[constrained RPA (on r2SCAN's bands without spin)] orthorhombic TiBr3 (titanium tribromide) (space group Cmcm), bands: r2scan: cRPA Hubbard U for the frontier d bands = 3.2 eV, cRPA Hund's coupling J for the frontier d bands = 0.38 eV, correlation strength U/W of the frontier d bands from constrained RPA = 3.14, interionic electron-transfer cost normalised to the hopping-induced spread of the orbitals = 2.35